Calculated properties

Ba2Sr2Ti3GeO12 [No. 224] by DFT (PBEsol) → energy of formation -3.00 eV/atom
HoAgSb2 [No. 129] by r2SCAN+rVV10 → energy of formation -0.69 eV/atom
CsKSn2As2 [No. 6] by DFT (r2SCAN) → energy of formation -0.43 eV/atom
GeAs [No. 160] by r2SCAN+rVV10 → energy of formation -0.04 eV/atom
CsHgScI6 [I-4] by r2SCAN+rVV10 → energy of formation -1.04 eV/atom
Cu2ZnGa2Se5 [C2] by hybrid DFT (HSE06) → energy of formation -0.67 eV/atom
gamma-CuBr [No. 216] by r2SCAN+rVV10 → energy of formation -0.30 eV/atom; vs lab value: formation enthalpy -104.6 kJ/mol (sphalerite)
VAsP [No. 12] by DFT (r2SCAN) → energy of formation -0.50 eV/atom
SrAu2Zn2 [No. 139] by DFT (r2SCAN) → energy of formation -0.56 eV/atom
NaCaBO3 [P63/m] by DFT (r2SCAN) → energy of formation -2.74 eV/atom
SrBeSbH [No. 156] by r2SCAN+rVV10 → energy of formation -0.75 eV/atom
NbOCl3 [No. 33] by DFT (r2SCAN) → energy of formation -1.89 eV/atom; vs lab value: NbOCl3 (P42/mnm): formation enthalpy -210.5 kcal/mol (298 K)